DFT results

compound  space group  system  method  remark  result
BaZnO₂ (barium zinc oxide)  R3̄m, rhombohedral  at a pressure of 3 GPa  revPBE0  -  calculated E_gap 4.73 eV
LuInSe₂ (lutetium indium selenide)  Cm, monoclinic  -  r²SCAN  -  reciprocal of the direction-averaged inverse hole effective mass 0.239 m₀
Ce₂Ru₂Zn intermetallic  Immm, orthorhombic  at the lattice parameters of La₂Ru₂Zn  r²SCAN  -  lowest Γ-point phonon frequency excluding acoustic modes (imaginary reported as negative) -62.49 cm⁻¹
WMoGeSi₃  Cm, monoclinic  -  SOGGA11  -  cell volume per atom 14.3 Å³ per atom
TiNbWRu intermetallic  Pmmm, orthorhombic  -  GGA-PBEsol  -  lowest Γ-point phonon frequency excluding acoustic modes (imaginary reported as negative) 160.4 cm⁻¹; electron-phonon coupling constant λ 0.305; average distance an electron travels between collisions at 300 K 12.73 nm
Ti₃Cu₄Sn₂ intermetallic  P6̄2m, hexagonal  -  optB88-vdW  -  E_form -0.11 eV per atom
Hf₂ZrS₄Te₂  P3m1, trigonal  -  r²SCAN  -  calculated E_gap 0.00 eV
SrRuP (strontium ruthenium phosphide)  P4/nmm, tetragonal  -2.4% (001) biaxial strain  GGA-PBEsol  without LO-TO splitting  highest phonon wavenumber at q = 0 (without LO–TO splitting) 381 cm⁻¹